Within r2SCAN+rVV10, one CO2 molecule in B- and P-doped silica glass with B:P:Si = 3:2:14 (simulated as Si₂₈B₆P₄O₇₅) (most stable site in a single supercell, center 2.88 Å from the nearest unperturbed host atom, shortest guest–host distance d(O–B) = 2.71 Å) (remark: not checked against measurements; the glass is a bond-switching model) is found to have an incorporation energy E_inc (free-gas reference, negative means bound) of -0.40 eV and a zero-point energy (ZPE) contribution to the energy of solution of 0.03 eV. Within r2SCAN+rVV10 on rescaled r2SCAN geometries, the V_Ni–B complex in cubic nickel monoaluminide [Pm3̄m] (B neighbouring 8 Al and 6 Ni, vacancy creation included, B from B₂H₆ precursor giving off H₂, Ni removed to its elemental phase) (remark: not checked against measurements) is found to have a solution energy without ZPE correction of 2.74 eV and a solution energy including r2SCAN zero-point energy of 2.35 eV. Within r2SCAN, Li_i in a-SiCN:H ([H] = 39 at.%) (charge state +1, EF at midgap, averaged over the lowest-energy site of each cell) (remark: not checked against measurements; the glass is a bond-switching model; the glass settled further in some cells) is found to have a formation energy with μ_Li = E(bulk Li) of -0.51 eV and a solution energy referenced to the isolated Li atom of -2.09 eV. Within r2SCAN on r2SCAN+rVV10 geometries, one N2 molecule in Si₃N₄ in the amorphous state (min.-energy site, 1 cell, d(center–nearest atom) = 2.63 Å in pristine glass, min. contact d(N···N) = 2.55 Å) (remark: not checked against measurements; a learned potential made the glass; for the intact gas, which may also react with the glass) is found to have an incorporation energy E_inc (free-gas reference, negative means bound) of 1.40 eV. Within PBEsol on rescaled r2SCAN geometries, O trapped at a vacancy of Si in CoSi [P213] (O next to 1 Si and 3 Co, including the vacancy's formation, O taken from O2 gas, removed Si referred to the pure element) (remark: not checked against measurements) is found to have a solution energy without ZPE correction of 2.20 eV and a solution energy including r2SCAN zero-point energy of 2.24 eV. One Ar atom in HfO₂ in the amorphous state (most stable site in a single supercell, center 2.48 Å from the nearest unperturbed host atom, shortest guest–host distance d(Ar–O) = 2.66 Å) was studied in rev-vdW-DF2 on r2SCAN+rVV10 geometries (remark: not checked against measurements; a learned potential made the glass), where its incorporation energy E_inc (free-gas reference, negative means bound) equals 0.93 eV. One CH4 molecule in a-SiO₂ after densification (most stable site in a single supercell, center 2.91 Å from the nearest unperturbed host atom, shortest guest–host distance d(H–O) = 2.46 Å) was studied in r2SCAN on r2SCAN+rVV10 geometries (remark: not checked against measurements; the glass is a bond-switching model), where its incorporation energy E_inc (free-gas reference, negative means bound) equals 0.15 eV. Within rev-vdW-DF2 on r2SCAN+rVV10 geometries, one HCl molecule in phosphosilicate glass with one P to eight Si (modelled as Si32P4O74) (at one cell's lowest site, centred 3.22 Å from the nearest atom of the undisturbed glass, closest contact H to O 1.96 Å) (remark: not checked against measurements; the glass is a bond-switching model; for the intact gas, which may also react with the glass) is found to have an incorporation energy E_inc (free-gas reference, negative means bound) of -0.44 eV. Within RPBE on r2SCAN geometries, an extra Y atom in amorphous TiN (relaxed from the largest voids, mean over sites) (remark: not checked against measurements; a learned potential made the glass; the glass settled further at some sites) is found to have a formation energy with μ_Y = E(bulk Y) of -0.84 eV. One CO2 molecule in a-SiCN:H (39 at.% H, Si₃₆N₂₂C₂₈H₅₄) (most stable site in a single supercell, center 1.87 Å from the nearest unperturbed host atom, shortest guest–host distance d(O–H) = 2.57 Å) was studied in PBE0-D3(BJ) on r2SCAN+rVV10 geometries (remark: not checked against measurements; the glass is a bond-switching model; for the intact gas, which may also react with the glass), where its incorporation energy E_inc (free-gas reference, negative means bound) equals -0.31 eV. Ni on N's site in Ta2N [P-31m] (the lowest of the inequivalent sites, rich limits set by the pure elements or spontaneous vacancies, ignoring other compounds) was studied in r2SCAN (remark: not checked against measurements), where its Ni impurity formation energy in the Ta-rich limit, referenced to bulk Ni equals 2.40 eV and its Ni impurity formation energy in the N-rich limit, referenced to bulk Ni equals 5.49 eV. an extra Cu atom in organosilicate glass (SiCOH) with two methyl groups to three Si (charge -1, Fermi level at mid-gap, mean over cells' lowest sites) was studied in DD-PBE0 on r2SCAN geometries (remark: not checked against measurements; the glass is a bond-switching model), where its solution energy referenced to the isolated Cu atom equals 1.78 eV.